Simulation summary

According to r2SCAN meta-GGA, Ti₃SnO (Cmcm) has a G-modulus of 48 GPa and a tensile modulus of 130 GPa.
At the r2SCAN meta-GGA level, ZnBeO2 (I-42d) shows a lattice thermal conductivity along the most conductive direction at 300 K (BTE, r2SCAN) of 28.16 W/m-K.
At the r2SCAN meta-GGA level, La₄PdCu₃ (Pmm2) (remark: the magnetic order is undecided) shows a magnetic moment per atom of 0.03 μB per atom.
At the r²SCAN+rVV10 level, the (001) surface of PrNHCl (Pnma) shows a γ_surf of 0.44 J/m².
According to r²SCAN+rVV10, Cs₅Ga₃Se₇ (C2/m) has a bulk elastic modulus of 18 GPa.
At the strained cells' stresses (r²SCAN) level, Ag₂Ga₂TeSe₃ (C2) (temperature: 600, bands: hse06, carriers: holes, doping: 19) shows a longitudinal modulus used as AMSET input of 77 GPa.
According to r2SCAN meta-GGA, a (201)-oriented surface of Ta₄BeAl (P4/mcc) has a γ_surf of 2.97 J/m².
At the r2SCAN meta-GGA level, Y₂Ni₃In₅ (Cmc2₁) shows a formation enthalpy of -0.44 eV atom⁻¹.
At the Boltzmann equation in r²SCAN level, Ba₃In₂Te₂S₄ (Imm2) (temperature: 300) shows a r2SCAN BTE lattice thermal conductivity at 300 K, averaged over x, y and z of 0.99 W/m-K, a 300 K lattice thermal conductivity (LTC) in the lowest-κ direction from r2SCAN Boltzmann transport calculations of 0.65 W/m-K, a max/min LTC anisotropy at 300 K (DFT-r2SCAN + BTE) of 2.36, a r2SCAN BTE mode-averaged phonon linewidth normalized by frequency at 300 K of 3.20 % and an off-diagonal fraction κ_OD/κ_L at 300 K (BTE, r2SCAN) of 11.86 %.
According to r2SCAN meta-GGA, Be2Sn2As3P (C2) has an electronic dielectric permittivity ε_el (r2SCAN meta-GGA) of 11.05.
According to HSE06 hybrid DFT, ZnAlSbTe (Pmn2₁) has a calculated band gap E_g of 2.14 eV.
According to HSE06 hybrid DFT, Ca₃Al₂O₆ (R3c) has a calculated smallest direct band-gap energy E_g,dir of 5.61 eV, a calculated density of 3.01 g/cm3 and a decomposition energy (negative if stable) of 35 meV per atom. As measured, Ca3Al2O6 (cubic, Pa-3) has a density of 3.02 g/cm³.
According to r2SCAN meta-GGA, LaCu₂ (P6/mmm) has a formation enthalpy of -0.20 eV atom⁻¹.
According to Meep, on r²SCAN+rVV10, Ta2NiS4 (P-3m1) has a WGP ER (λ = 365 nm) of 27.2 dB and a wire-grid transmittance T at λ = 365 nm of 66 %.
According to r2SCAN meta-GGA, CaHf₃N₄ (Cmmm) has a formation enthalpy of -1.88 eV atom⁻¹.
According to r2SCAN meta-GGA, BeCN₂ (I-4m2) has an electronic dielectric permittivity ε_el (r2SCAN meta-GGA) of 3.51.